Calculated properties

According to DFT (r2SCAN), NaZn₂InS₄ (P-3m1, no. 164) has a density of 4.04 g/cm³, an energy above competing phases of 27 meV/atom and a cohesive energy of 3.30 eV/atom.